Calculated properties

Crystal  System  Functional  Remark  Result
c-In$_{2}$O$_{3}$  N incorporated on the O sublattice neighboring Si incorporated on the In sublattice, charge +4, C1 symmetry, local vibrational mode: the 2nd highest of 6 found about its light atoms, mainly a stretch of O-Si  r2SCAN  its lab check passed, but had no case like this; the defect has a further local mode, which wasn't calculated  harmonic frequency 979 cm^-1; harmonic frequency with the defect's ²⁸Si replaced by ³⁰Si 965 cm^-1; harmonic LVM frequency with one ¹⁶O located 1.61 Å from the defect Si replaced by ¹⁸O 955 cm^-1
gaseous SnMe2Et  name: ethyldimethyltin  binary-encounter-Bethe (BEB) theory on G0W0 levels//ωB97X-D3(BJ)  not checked against measurements  total ionization cross section at an incident electron energy of 8 eV 0.109 Å²; total ionization cross section at an incident electron energy of 10 eV 0.571 Å²; total ionization cross section at an incident electron energy of 12 eV 1.52 Å²; total ionization cross section at an incident electron energy of 15 eV 3.47 Å²; total ionization cross section at an incident electron energy of 20 eV 7.73 Å²; total ionization cross section at an incident electron energy of 30 eV 13.3 Å²